Calculated properties

Within DFT (PBE), AlN2Y in #115 is found to have a static permittivity of 12.2.

Within DFT (PBE), Mg3S2Te in P3m1 is found to have a static permittivity of 7.6.

Within DFT (PBE), potassium hexafluoroplatinate(IV) (K2PtF6) in #164 is found to have a static permittivity of 8.5.

cotunnite-type cadmium(II) fluoride (on the lattice of CaF2) was studied in DFT (PBE), where its static permittivity equals 14.7. In experiments on unstrained CdF2 (Fm-3m), the static permittivity is 8.33 (300 K, 100 kHz to 10 MHz).

Within DFT (PBEsol), AlGaInP3 in #156 (remark: doubtful) is found to have a static permittivity of 12.4.

CdZn3S3Se in Cm (-0.8% biaxial strain in the (001) plane) was studied in r2SCAN meta-GGA, where its static permittivity equals 8.8.

Within DFT (PBEsol), O6SnSr2Ti in #225 is found to have a static permittivity of 49.1.

Within DFT (PBEsol), anatase titania in #141 is found to have a static permittivity of 48.6. Measurements on TiO2 (I41/amd) find a static permittivity of 31 (anatase, average over directions).